DFT results

We ran vdW-DF-cx on Ti2Bi2N (0001) [R-3m] and found that its work function is 4.1 eV.
When La2PbBi [R-3m] is calculated with r²SCAN+rVV10, the magnetization M is 0.0 Bohr magnetons per atom.
We ran r²SCAN+rVV10 on Ta24InSe7 [P4mm] and found that its bulk modulus is 112 GPa.
We ran DFT-r2SCAN on Ni5Pt6 [P1] (remark: 74% if the elements aren't told apart) and found that its fractional area of the dominant set of symmetry-equivalent faces on the Wulff polyhedron is 19 %.
When Li2MgSn6B16N16Se14 [P3] is calculated with r²SCAN+rVV10, the fractional area of the dominant set of symmetry-equivalent faces on the Wulff polyhedron is 83 % and the elongation of the Wulff shape is 1.
When Li2BeO2 [I-42d] is calculated with PBE0, the computed direct band gap is 8.25 eV, the ρ is 2.36 g/cc and the signed distance to the hull of all other phases (positive above) is -8 meV per atom.
When BaPd2Bi2 (012) [P21/m] is calculated with r²SCAN+rVV10 (remark: perhaps lowered by a distortion), the surface energy σ is 0.9 J/m^2.
We ran DFT-r2SCAN on Ba4Sn3O10 [I4/mmm] and found that its heat of formation is -2.5 eV per atom.
We ran DFT-r2SCAN on barium arsenate (01-15) [R-3m] and found that its surface energy σ is 0.7 J/m^2.
When MoHg7As6P6O [P1] is calculated with DFT-HSE06, the computed band gap is 0.7 eV.
We ran DFT-r2SCAN on TiWCo2Ge2 [I-42d] and found that its magnetization M is 0.0 Bohr magnetons per atom.
When a neutral Se vacancy in Li5AlSiSe2 [P-3m1] is calculated with DFT-r2SCAN, the total magnetic moment change ΔM upon vacancy formation is 0.00 μ_B.
When La2SiO4Te (010) [Pbcm] is calculated with r²SCAN+rVV10, the ionisation potential from a semi-local functional is 5.15 eV and the semilocal electron affinity χ = E_vac − E_C is 2.70 eV.
We ran DFT-PBEsol on Nb2WB2 [P4/mbm] and found that its bulk modulus is 291 GPa.
We ran HSEsol on Ag15Cd8SnGe8BSe31 [P1] and found that its heat of formation is -0.3 eV per atom.
We ran HSE06+D3 on PbSnSe2 [Cm] and found that its K_HSE06 is 41 GPa, its shear modulus calculated with the HSE06 hybrid functional is 23 GPa and its Young's modulus calculated with HSE06 is 59 GPa.